| Formula | Space group | System | Functional | Remark | Result |
|---|---|---|---|---|---|
| Mg1 O6 Pd1 Sr3 | #167 | T = 600 K | DFT (r2SCAN) | - | frequency below which phonons contribute 50% of κL 73 cm^-1; frequency below which phonons contribute 90% of κL 213 cm^-1 |
| BaB12H12 | P31c | holes | r²SCAN with spin–orbit coupling | The holes are so heavy that they may hop rather than move in bands, which the calculation assumes | S (900 K, doping 1e+18 cm⁻³) 893 μV K⁻¹; S (900 K, doping 1e+19 cm⁻³) 695 μV K⁻¹; S (900 K, doping 1e+20 cm⁻³) 496 μV K⁻¹; S (900 K, doping 1e+21 cm⁻³) 299 μV K⁻¹ |
| Ba2 O3 Sr1 | #164 | - | DFT (r2SCAN) | - | calculated band gap 2.77 eV |
| Ga3O3(PO4) | R3m | at 300 K | DFT (r2SCAN) | - | lattice thermal conductivity along the a axis within a single 100 nm grain 4.5 W m⁻¹ K⁻¹; b-axis κph within one 100 nm crystallite 4.5 W m⁻¹ K⁻¹; intragranular κ_lat along the c axis (grain size 100 nm) 4.1 W m⁻¹ K⁻¹ |
| Ba1 O6 Pd1 Se2 | #15 | holes | HSE06 with spin–orbit coupling | - | S (900 K, doping 1e+18 cm⁻³) 718 μV K⁻¹; S (900 K, doping 1e+19 cm⁻³) 520 μV K⁻¹; S (900 K, doping 1e+20 cm⁻³) 323 μV K⁻¹; S (900 K, doping 1e+21 cm⁻³) 140 μV K⁻¹ |
| EuFe2P2 | I4/mmm | - | DFT (r2SCAN) | - | europium phonon band centre 86 cm^-1; iron phonon band centre 219 cm^-1; phosphorus phonon band centre 280 cm^-1 |
| B6 F2 O11 Sr3 | #4 | - | DFT (r2SCAN) | - | static relative permittivity 8.0 |
| Fe1 Si2 | #64 | - | HSE06 with spin–orbit coupling | - | ni(900 K) 2.3e+16 per cm³ |